Computed values

At the rev-vdW-DF2 level, the dissociation step *CCHCHCHCC → *CCHCHCHC + *C on the (111) facet of Pt shows a length of the breaking C-C bond at the TS of 1.98 Å, a ν‡ (magnitude of the imaginary frequency, fixed slab) of 364 cm⁻¹, a net charge on the adsorbate at the saddle point (Bader partitioning) of -0.44 e and a ΔE_ZPE‡ for the forward reaction of -0.07 eV.

At the rev-vdW-DF2 level, the reaction CCHCHC* → CHCHC* + C* on Ru(0001) precovered with 9.8 O per nm² (1.02 nm² cell) (remark: the barrier may be too high, as the path starts above the reactants' lowest state) shows a length of the breaking C-C bond at the TS of 2.13 Å, a ν‡ (magnitude of the imaginary frequency, fixed slab) of 382 cm⁻¹, a net charge on the adsorbate at the saddle point (Bader partitioning) of -0.83 e and a ΔE_ZPE‡ for the forward reaction of -0.06 eV.

According to rev-vdW-DF2, the reaction CH2C* → CH2* + C* on Al/Cu-terminated θ-CuAl2(101) has a length of the breaking C-C bond at the TS of 2.44 Å, a ν‡ (magnitude of the imaginary frequency, fixed slab) of 366 cm⁻¹, a net charge on the adsorbate at the saddle point (Bader partitioning) of -3.02 e and a ΔE_ZPE‡ for the forward reaction of -0.11 eV.

According to rev-vdW-DF2, breakdown of OCCH₂CO already adsorbed on iridium (100) into CH₂CO* and CO* has a length of the breaking C-C bond at the TS of 2.15 Å, a ν‡ (magnitude of the imaginary frequency, fixed slab) of 400 cm⁻¹, a net charge on the adsorbate at the saddle point (Bader partitioning) of -0.49 e and a ΔE_ZPE‡ for the forward reaction of -0.07 eV.

According to rev-vdW-DF2, CCHCHCCHC* → CCHCHC* + CHC* on CO/Rh(111) (CO precoverage = 4.0 nm⁻²) (1.01 nm² cell) has a length of the breaking C-C bond at the TS of 2.12 Å, a ν‡ (magnitude of the imaginary frequency, fixed slab) of 370 cm⁻¹, a net charge on the adsorbate at the saddle point (Bader partitioning) of -0.72 e and a ΔE_ZPE‡ for the forward reaction of -0.11 eV.